Calculated properties

Ca2Pt4AgSi3 [P-4m2] by r2SCAN meta-GGA -> interband ε2 at 0.5 eV 69, interband ε2 at 0.75 eV 40, interband ε2 at 1 eV 32, interband ε2 at 1.25 eV 23, interband ε2 at 1.5 eV 21, interband ε2 at 2 eV 13